Within HSE06 hybrid DFT, a nanosheet of CoTeI (C2/m, #12) (3 layers) is found to have an E_vac − E_CBM of 4.03 eV. Co3RhPt2Al8 (Cm) was studied in SevenNet-l3i5 (machine-learned potential), where its ΔEf equals -0.74 eV per atom. A (001) slab of TlHfSe2Cl (P21/m, #11) (8.5 Å film) was studied in r2SCAN meta-GGA, where its surface energy equals 0.10 J m⁻². A Be-on-Pd substitution in L12 VPd3 (1 in 24) was studied in MACE-MPA-0 (machine-learned potential), where its substitutional energy equals 0.44 eV. Within r²SCAN+D4, a neutral In-site vacancy (site 2 of 3) in ordered In0.375Al0.625P0.125As0.875 (Pm, #6) (32-atom cell) (remark: doubtful: the moment doesn't fit the electron count, so bands are partly filled on this k-mesh) is found to have a M_tot per cell of 0.889 μB and a largest atomic spin magnetic moment of 0.277 μB. The (11-20) surface of In5P4As (R-3m) (5.8 Å film) was studied in HSE06 hybrid DFT, where its work function equals 4.80 eV. YZr2Ga (Cmcm) was studied in r²SCAN+SOC, where its electronic density of states near the Fermi level (within about 0.2 eV) equals 1.053 states/eV per atom. A Sc-on-Hf substitution in vacancy-ordered double perovskite Rb2HfCl6 (Fm-3m, #225) (1 in 4) was studied in HSE06 hybrid DFT, where its computed width of the largest electronic gap close to EF equals 5.202 eV, its computed energy gap between occupied and unoccupied states equals 0.000 eV and its largest atomic spin magnetic moment equals 0.117 μB. A (11-20) slab of Ba2NiZn (R3m, #160) (8.7 Å film) was studied in HSE06 hybrid DFT, where its electronic density of states near the Fermi level (within about 0.2 eV) equals 0.531 states/eV per atom. Within GGA-PBEsol, a neutral B-site vacancy in Mn2Rh6B (Fm-3m, #225) (36-atom cell) is found to have an electronic density of states near the Fermi level (within about 0.4 eV) of 1.101 states/eV per atom, a spin polarization ratio near the Fermi energy of 41.29 % and a largest atomic spin magnetic moment of 3.431 μB. A Cl-on-B substitution in AlB2-type YB2 (P6/mmm, #191) (1 in 16) was studied in DFT-LDA, where its electronic density of states near the Fermi level (within about 0.4 eV) equals 0.280 states/eV per atom. A (100) slab of SrAu2Al2 (P4/nmm, #129) (6.7 Å film) was studied in WC, where its work function equals 3.22 eV. Within SevenNet-l3i5 (machine-learned potential), a neutral Ag vacancy (next to 10 Ag and 2 Pd) in PdAg8 (I4/mmm) (27-atom cell, Pd-rich) is found to have an energy of formation of 0.89 eV. A (001) film of Y2PtSi (about 7 Å thick (on the ordered crystal's own axes)) was studied in GGA-PBEsol, where its computed energy gap equals 0.00 eV. A neutral Bi-site vacancy (4-fold site) in KMg4Bi3 (P4/mmm, #123) (32-atom cell) was studied in GGA-PBEsol, where its M_tot per cell equals 1 μB and its largest atomic spin magnetic moment equals 0.067 μB. Within HSE06 hybrid DFT, the (110) surface of MgAgSn (I4/mmm) (4.5 Å film) (remark: doubtful) is found to have a work function of 3.98 eV. Ba2NH (P-3m1) was studied in WC (remark: doubtful: it includes the strain energy of another functional's geometry), where its ΔEf equals -0.57 eV per atom. A Zn-on-Pt substitution in CaPtGe (Imm2, #44) (1 in 8) was studied in r2SCAN meta-GGA, where its unit-cell parameter a equals 4.366 Å, its b equals 7.236 Å, its cell length c equals 7.531 Å, its mean distance between the dopant and its 3 nearest neighbours equals 2.601 Å and its change in average atomic volume equals 0.278 %. Within GGA-PBEsol, Ti3ZnAl2 (P4/mmm, #123) is found to have a minimum optical phonon frequency ω_min at the Γ point (imaginary modes negative) of 121.4 cm⁻¹. Within r2SCAN meta-GGA, a nanosheet of 1T-HfSe2 (P-3m1, #164) (2 layers) is found to have an ionization potential of 5.88 eV. Within TM, YGe (Pnma) is found to have an electronic density of states near the Fermi level (within about 0.2 eV) of 0.455 states/eV per atom. A Pb-on-Mn substitution in Sr2Mn2O5 (Pbam, #55) (1 in 8) was studied in SCAN+rVV10 (remark: not the ground state), where its computed width of the largest electronic gap close to EF equals 0.222 eV and its computed energy gap between occupied and unoccupied states equals 0.222 eV. The (11-20) surface of Ti2AgCu3 (P3m1) (4.0 Å film) was studied in GGA-PBEsol, where its surface energy equals 1.62 J m⁻². Within HSE06 hybrid DFT, a (100) thin film of BaZnTiSe4 (about 12 Å thick (on the ordered crystal's own axes), with S for the outermost Se) is found to have an ionization potential of 6.31 eV.